crystal  space group  system  method  remark  result
Ag4CuAl5  #187  -2.25% uniaxial deformation along [0001], cell otherwise fixed  EAM (force field)  doubtful: it relaxed to a cell whose proportions differ from the given one's by over 8%  strain energy 4.221 meV per atom; σ_uniaxial (tensile > 0) -3.791 GPa
cubic perovskite CaMoO3  #221  at p = 12 GPa  PBEsol  -  wavenumber of the lowest-lying optical phonon at the Brillouin zone centre (negative if imaginary) 73.64 cm^-1
TaNbS5  I4mm  at 2 GPa  PBEsol  -  length of lattice vector a 6.426 Å; lattice parameter c 10.97 Å; density ρ 3.184 g/cm³; average nearest-neighbor distance 2.288 Å; shortest S–neighbor distance in the first coordination shell 2.236 Å; longest S bond length in the first coordination shell 2.329 Å
Fe2Co2PdPtMnNi  #160  at p = 12 GPa  PBE  -  net spin moment 1.12 μB per atom
WZ indium arsenide  -  -  PBEsol  -  total-energy difference E − E_P4/mmm -339.1 meV per atom
ordered Ga0.25Al0.75N  #215  -  PBEsol+D3(BJ)  -  wavenumber of the lowest-lying optical phonon at the Brillouin zone centre (negative if imaginary) 241.9 cm^-1
InAlGa2S6  Cm  -0.75% uniaxial strain along [010]  PBEsol  doubtful  directionally averaged hole effective mass (harmonic mean) 1.539 m₀
ordered Hf0.25Zr0.75O2  #115  -  revPBE  -  calculated bandgap 4.14 eV